Computed values

| formula | symmetry | case | functional | result |
|---|---|---|---|---|
| CeLaFe4 | F-43m | - | PET-OMat-S (machine-learned potential) | isotropic shear modulus μ (Hill approximation) 17.60 GPa; Hill Young's modulus EH 48.90 GPa; elastic stiffness constant C11 91.58 GPa; elastic stiffness constant C12 64.41 GPa; elastic stiffness constant C44 20.93 GPa; isotropic Poisson ratio (VRH) 0.389 |
| BaMg4La | F-43m | - | PET-MAD-S 1.6 (machine-learned potential) | isotropic shear modulus μ (Hill approximation) 18.41 GPa; Hill Young's modulus EH 46.05 GPa; elastic stiffness constant C11 54.79 GPa; elastic stiffness constant C12 18.76 GPa; elastic stiffness constant C44 18.68 GPa |
| WMo2 | Fmmm | on the lattice of NbMo2 | PET-MAD-S 1.6 (machine-learned potential) | isotropic shear modulus μ (Hill approximation) 100.5 GPa; Hill Young's modulus EH 258.3 GPa; isotropic Poisson ratio (VRH) 0.284; longitudinal sound speed in the polycrystalline material 5.138 km/s; transverse acoustic velocity vT in polycrystalline form 2.820 km/s; θD^el 368.0 K |
| Ti2N2O | Cmc2_1, orthorhombic | - | MACE-MPA-0 (machine-learned potential) | isotropic shear modulus μ (Hill approximation) 25.71 GPa; Hill Young's modulus EH 68.60 GPa; isotropic Poisson ratio (VRH) 0.334; longitudinal sound speed in the polycrystalline material 6.121 km/s; transverse acoustic velocity vT in polycrystalline form 3.055 km/s; θD^el 398.1 K |
| Fe5CoTe6 | P-3m1 | - | MACE-MPA-0 (machine-learned potential) | isotropic shear modulus μ (Hill approximation) 47.70 GPa; Hill Young's modulus EH 110.2 GPa; elastic stiffness constant C11 106.7 GPa; elastic stiffness constant C12 9.81 GPa; elastic stiffness constant C13 32.84 GPa; elastic stiffness constant C33 122.3 GPa |
| Sc2V | P-6m2, hexagonal | - | SevenNet-0 (machine-learned potential) | isotropic shear modulus μ (Hill approximation) 15.18 GPa; Hill Young's modulus EH 41.88 GPa; elastic stiffness constant C11 86.68 GPa; elastic stiffness constant C12 62.02 GPa; elastic stiffness constant C13 30.33 GPa; elastic stiffness constant C33 103.2 GPa |
| Ga3ScO6 | R3, rhombohedral | - | GFN1-xTB (tight binding) | isotropic shear modulus μ (Hill approximation) 44.18 GPa; Hill Young's modulus EH 118.8 GPa; elastic stiffness constant C11 223.8 GPa; elastic stiffness constant C12 104.7 GPa; elastic stiffness constant C13 69.96 GPa; elastic stiffness constant C33 209.8 GPa |
| NaCdSb | P4/nmm, tetragonal | - | PET-OMAD-S (machine-learned potential) | isotropic shear modulus μ (Hill approximation) 12.24 GPa; Hill Young's modulus EH 32.17 GPa; elastic stiffness constant C11 61.33 GPa; elastic stiffness constant C12 13.33 GPa; elastic stiffness constant C13 16.52 GPa; elastic stiffness constant C33 46.11 GPa |
| SiGe | Pmc2_1, orthorhombic | - | MACE-MPA-0 (machine-learned potential) | isotropic shear modulus μ (Hill approximation) 44.60 GPa; Hill Young's modulus EH 112.4 GPa |
| Y2Sc5InN8 | P4/mmm, tetragonal | - | r2SCAN | isotropic shear modulus μ (Hill approximation) 138.5 GPa; Hill Young's modulus EH 335.9 GPa; elastic stiffness constant C11 359.9 GPa; elastic stiffness constant C12 103.7 GPa; elastic stiffness constant C13 114.5 GPa |
| Al4PAs3 | Pmm2, orthorhombic | - | SevenNet-l3i5 (machine-learned potential) | isotropic shear modulus μ (Hill approximation) 33.16 GPa; Hill Young's modulus EH 86.24 GPa; isotropic Poisson ratio (VRH) 0.300; Vickers hardness predicted by an empirical model 5.008 GPa; longitudinal sound speed in the polycrystalline material 5.914 km/s; transverse acoustic velocity vT in polycrystalline form 3.159 km/s |
| B5NP4 | Cm | - | PET-OMat-S (machine-learned potential) | isotropic shear modulus μ (Hill approximation) 135.7 GPa; Hill Young's modulus EH 322.5 GPa; isotropic Poisson ratio (VRH) 0.188; Vickers hardness predicted by an empirical model 20.49 GPa; longitudinal sound speed in the polycrystalline material 10.79 km/s; transverse acoustic velocity vT in polycrystalline form 6.685 km/s |